First-principles data

r²SCAN ΔSCF on r²SCAN+rVV10 geometries predicts that a surface Si atom (bonded to 3 Si, and to O of the adsorbate; 0.4 Å below the adsorbate-free surface's top heavy atom) beside intact adsorbed EtCOOH on unpassivated silicon (100) in the p(2×2) tilted-dimer structure (adsorbate coverage of 0.85 per nm²) has a core-level Si 2p3/2 binding energy (from the vacuum level of the adsorbate-free surface, calibrated to one measured line) of 104.67 eV, a core-level Si 2p3/2 binding-energy shift (relative to the substrate's own line) of 0.43 eV, an initial-state part of the Si 2p3/2 shift (relative to the substrate's own line) of 0.18 eV and a final-state (screening) part of the Si 2p3/2 shift (relative to the substrate's own line) of 0.25 eV. PBEsol ΔSCF on r²SCAN+rVV10 geometries predicts that a surface Si atom (bonded to 3 N, and to O of the adsorbate; 0.2 Å below the adsorbate-free surface's top heavy atom) beside reacted EtOH (split into C2H5O (on Si) and H (on N)) on bare β-Si3N4(0001) (coverage 0.67 per nm²) (remark: its lab check passed, but had no case like this; the surface is metastable, as it has a lower form; other products may be lower) has a core-level Si 2p3/2 binding energy (from the vacuum level of the adsorbate-free surface, calibrated to one measured line) of 107.14 eV and a core-level Si 2p3/2 binding-energy shift (relative to the substrate's own line) of 0.42 eV. r²SCAN ΔSCF on r²SCAN+rVV10 geometries gives a surface Si atom (bonded to 3 O, and to O of the adsorbate; 1.5 Å below the adsorbate-free surface's top heavy atom) beside reacted EtCOOH (turned into C4H9O2 (with CH3 from the slab, on Si)) on CH₃-terminated amorphous SiO₂ (4.1 Si-CH₃ nm⁻²) (adsorbate coverage of 0.69 per nm²) (remark: its lab check passed, but had no case like this; one small patch, and a learned potential made the glass; other products may be lower) a core-level Si 2p3/2 binding energy (from the vacuum level of the adsorbate-free surface, calibrated to one measured line) of 107.88 eV, a core-level Si 2p3/2 binding-energy shift (relative to the substrate's own line) of -0.21 eV, an initial-state part of the Si 2p3/2 shift (relative to the substrate's own line) of -0.23 eV and a final-state (screening) part of the Si 2p3/2 shift (relative to the substrate's own line) of 0.02 eV. PBEsol ΔSCF on r²SCAN+rVV10 geometries predicts that a surface Si atom (bonded to 4 Ni and Si, and to S of the adsorbate; level with the adsorbate-free surface's top heavy atom) beside intact adsorbed thiophene on bare NiSi(010), in the setting Pnma, whose b is the shortest axis (coverage 0.89 per nm²) (remark: its lab check passed, but had no case like this; the thin slab distorts; the surface is metastable, as it has a lower form) has a core-level Si 2p3/2 binding energy (from the Fermi level, calibrated to one measured line) of 99.78 eV and a core-level Si 2p3/2 binding-energy shift (relative to the substrate's own line) of 0.02 eV. PBEsol ΔSCF on r²SCAN+rVV10 geometries gives a surface Si atom (bonded to 3 Co and 2 Si, and to Sn of the adsorbate; 0.1 Å below the adsorbate-free surface's top heavy atom) beside reacted Sn(NMe2)4 (split into C6H18N3Sn (on Co and Si) and C2H6N (on Si)) on uncovered (111) face of CoSi₂ with a terminal silicon–cobalt–silicon trilayer (adsorbate coverage of 0.91 per nm²) (remark: its lab check passed, but had no case like this; other products may be lower) a core-level Si 2p3/2 binding energy (from the Fermi level, calibrated to one measured line) of 99.11 eV and a core-level Si 2p3/2 binding-energy shift (relative to the substrate's own line) of -0.46 eV. r²SCAN ΔSCF on r²SCAN+rVV10 geometries predicts that a Si atom (bonded to 2 H and 2 N, and to Si of the surface) of intact adsorbed SiH2(NEt2)2 on bare, unpassivated (001) surface of the C54 polymorph of TiSi₂ (adsorbate coverage of 0.64 per nm²) (remark: its lab check passed, but had no case like this; the thin slab distorts; the surface is metastable, as it has a lower form; partly dissociated, with a bond stretched by over 18%) has a core-level Si 2p3/2 binding energy (from the Fermi level, calibrated to one measured line) of 100.09 eV, a core-level Si 2p3/2 binding-energy shift (relative to the substrate's own line) of 1.11 eV, an initial-state part of the Si 2p3/2 shift (relative to the substrate's own line) of 0.48 eV and a final-state (screening) part of the Si 2p3/2 shift (relative to the substrate's own line) of 0.63 eV.